Computed values

Formula, Symmetry, Case, Theory, Remark, Result
the Σ11 (332)[1-10] symmetric tilt grain boundary in rock-salt TaC, -, -, r²SCAN, a lower structure may exist, smallest distance between two C atoms 1.42 Å; smallest distance between an carbon atom and any tantalum atom 2.10 Å; smallest distance between two Ta atoms 2.72 Å
carbon (C), Fd-3m, "stretched along [111] with all other stress components relaxed to a constant 4 GPa hydrostatic pressure, stress and strain in excess of their hydrostatic values", r²SCAN, -, shortest C–C bond length at peak stress among bonds present in the unstrained crystal 1.53 Å; longest C–C bond length at peak stress (bonds as defined in the unstrained crystal) 1.78 Å